formula; space group; system; theory; total energy per atom referenced to zero strain [meV/atom]; uniaxial stress (tension positive) [GPa]
Ga3AlN4; P3m1; -1% uniaxial strain along [0001]; PET-OMat-S (machine-learned potential); 1.283; -3.487